At the DFT (r2SCAN) level, PrCu2In (Fm-3m) shows a Pr 5d PDOS at EF (states/eV/Pr atom) of 0.57, a Cu 3d PDOS at EF (states/eV/Cu atom) of 0.085, an In 5s PDOS at EF (states/eV/In atom) of 0.011 and an In 5p PDOS at EF (states/eV/In atom) of 0.40.

At the DFT (r2SCAN) level, LiTl (Pm-3m) shows a Tl 6s PDOS at EF (states/eV/Tl atom) of 0.080 and a Tl 6p PDOS at EF (states/eV/Tl atom) of 0.54.

According to r2SCAN+rVV10, monoclinic Co3PdSe8 (C2/m) has a Co 3d PDOS at EF (states/eV/Co atom) of 0.61, a Pd 4d PDOS at EF (states/eV/Pd atom) of 0.11 and a Se 4p PDOS at EF (states/eV/Se atom) of 0.50.

At the DFT (r2SCAN) level, Ba2LaHfO6 (C2/m) shows a Ba 5d PDOS at EF (states/eV/Ba atom) of 0.049, a La 5d PDOS at EF (states/eV/La atom) of 0.029, a La 4f PDOS at EF (states/eV/La atom) of 0.10, a Hf 5d PDOS at EF (states/eV/Hf atom) of 0.016 and an O 2p PDOS at EF (states/eV/O atom) of 0.98.

At the DFT (r2SCAN) level, Ca4Rh (I41/amd) shows a Ca 3d PDOS at EF (states/eV/Ca atom) of 0.38 and a Rh 4d PDOS at EF (states/eV/Rh atom) of 0.17.

At the DFT (r2SCAN) level, orthorhombic Sr2CaIr (Pnma) shows a Sr 4d PDOS at EF (states/eV/Sr atom) of 0.42, a Ca 3d PDOS at EF (states/eV/Ca atom) of 0.28 and an Ir 5d PDOS at EF (states/eV/Ir atom) of 0.22.

According to DFT (r2SCAN), tetragonal YScPtAg (P4mm) has an Y 4d PDOS at EF (states/eV/Y atom) of 0.89, a Sc 3d PDOS at EF (states/eV/Sc atom) of 0.86, a Pt 5d PDOS at EF (states/eV/Pt atom) of 0.25 and an Ag 4d PDOS at EF (states/eV/Ag atom) of 0.076.

According to DFT (r2SCAN), rhombohedral Ag6TiF12 (R-3) has an Ag 4d PDOS at EF (states/eV/Ag atom) of 0.94, a Ti 3d PDOS at EF (states/eV/Ti atom) of 0.063 and a F 2p PDOS at EF (states/eV/F atom) of 0.19.

According to DFT (r2SCAN), Pd8GaSb2 (C2/m) has a Pd 4d PDOS at EF (states/eV/Pd atom) of 0.25, a Ga 4s PDOS at EF (states/eV/Ga atom) of 0.059, a Ga 4p PDOS at EF (states/eV/Ga atom) of 0.35, a Sb 5s PDOS at EF (states/eV/Sb atom) of 0.060 and a Sb 5p PDOS at EF (states/eV/Sb atom) of 0.44.

At the DFT (r2SCAN) level, rhombohedral ScHf3Fe4 (R-3m) shows a Sc 3d PDOS at EF (states/eV/Sc atom) of 0.086, a Hf 5d PDOS at EF (states/eV/Hf atom) of 0.12 and a Fe 3d PDOS at EF (states/eV/Fe atom) of 0.22.

At the DFT (r2SCAN) level, Heusler Co2TiSn (Fm-3m) shows a Co 3d PDOS at EF (states/eV/Co atom) of 0.13, a Ti 3d PDOS at EF (states/eV/Ti atom) of 0.41, a Sn 5s PDOS at EF (states/eV/Sn atom) of 0.006 and a Sn 5p PDOS at EF (states/eV/Sn atom) of 0.092.

At the DFT (r2SCAN) level, tetragonal Sc4TaCo5 (P4/mmm) shows a Sc 3d PDOS at EF (states/eV/Sc atom) of 0.31, a Ta 5d PDOS at EF (states/eV/Ta atom) of 0.60 and a Co 3d PDOS at EF (states/eV/Co atom) of 0.18.

At the DFT (r2SCAN) level, monoclinic Zn2In2Ga3 (C2/m) shows a Zn 3d PDOS at EF (states/eV/Zn atom) of 0.011, an In 5s PDOS at EF (states/eV/In atom) of 0.13, an In 5p PDOS at EF (states/eV/In atom) of 0.29, a Ga 4s PDOS at EF (states/eV/Ga atom) of 0.11 and a Ga 4p PDOS at EF (states/eV/Ga atom) of 0.30.

According to DFT (r2SCAN), monoclinic Sc3Zn2In4 (C2/m) has a Sc 3d PDOS at EF (states/eV/Sc atom) of 0.96, a Zn 3d PDOS at EF (states/eV/Zn atom) of 0.011, an In 5s PDOS at EF (states/eV/In atom) of 0.014 and an In 5p PDOS at EF (states/eV/In atom) of 0.24.

According to DFT (r2SCAN), orthorhombic Ti3CoIr2GaAl2 (Amm2) has a Ti 3d PDOS at EF (states/eV/Ti atom) of 0.44, a Co 3d PDOS at EF (states/eV/Co atom) of 0.46, an Ir 5d PDOS at EF (states/eV/Ir atom) of 0.16, a Ga 4s PDOS at EF (states/eV/Ga atom) of 0.009, a Ga 4p PDOS at EF (states/eV/Ga atom) of 0.25 and an Al 3p PDOS at EF (states/eV/Al atom) of 0.27.

According to DFT (r2SCAN), tetragonal Sr2AuIn (P4/mmm) has a Sr 4d PDOS at EF (states/eV/Sr atom) of 0.62, an Au 5d PDOS at EF (states/eV/Au atom) of 0.055, an In 5s PDOS at EF (states/eV/In atom) of 0.043 and an In 5p PDOS at EF (states/eV/In atom) of 0.85.

According to DFT (r2SCAN), orthorhombic HfZrGa (Fmmm) has a Hf 5d PDOS at EF (states/eV/Hf atom) of 1.07, a Zr 4d PDOS at EF (states/eV/Zr atom) of 0.85, a Ga 4s PDOS at EF (states/eV/Ga atom) of 0.019 and a Ga 4p PDOS at EF (states/eV/Ga atom) of 0.31.

At the DFT (r2SCAN) level, LaYSc2 (Amm2) shows a La 5d PDOS at EF (states/eV/La atom) of 0.77, a La 4f PDOS at EF (states/eV/La atom) of 0.13, an Y 4d PDOS at EF (states/eV/Y atom) of 0.84 and a Sc 3d PDOS at EF (states/eV/Sc atom) of 0.86.

According to DFT (r2SCAN), hexagonal Ni3Cu3Zn2B (P-62m) has a Ni 3d PDOS at EF (states/eV/Ni atom) of 0.60, a Cu 3d PDOS at EF (states/eV/Cu atom) of 0.096, a Zn 3d PDOS at EF (states/eV/Zn atom) of 0.009 and a B 2p PDOS at EF (states/eV/B atom) of 0.25.

At the DFT (r2SCAN) level, tetragonal VWRh2 (P4/mmm) shows a V 3d PDOS at EF (states/eV/V atom) of 1.20, a W 5d PDOS at EF (states/eV/W atom) of 0.80 and a Rh 4d PDOS at EF (states/eV/Rh atom) of 0.37.

At the DFT (r2SCAN) level, V4CrFe (C2/m) shows a V 3d PDOS at EF (states/eV/V atom) of 0.52, a Cr 3d PDOS at EF (states/eV/Cr atom) of 0.37 and a Fe 3d PDOS at EF (states/eV/Fe atom) of 0.23.

At the DFT (r2SCAN) level, monoclinic TiRhSi (P2_1/m) shows a Ti 3d PDOS at EF (states/eV/Ti atom) of 0.93, a Rh 4d PDOS at EF (states/eV/Rh atom) of 0.49 and a Si 3p PDOS at EF (states/eV/Si atom) of 0.23.

According to DFT (r2SCAN), orthorhombic NaLi2In6 (Immm) has an In 5s PDOS at EF (states/eV/In atom) of 0.032 and an In 5p PDOS at EF (states/eV/In atom) of 0.32.

At the DFT (r2SCAN) level, tetragonal Mn3Pt4Ga (I4/mmm) shows a Mn 3d PDOS at EF (states/eV/Mn atom) of 0.14, a Pt 5d PDOS at EF (states/eV/Pt atom) of 0.12, a Ga 4s PDOS at EF (states/eV/Ga atom) of 0.038 and a Ga 4p PDOS at EF (states/eV/Ga atom) of 0.18.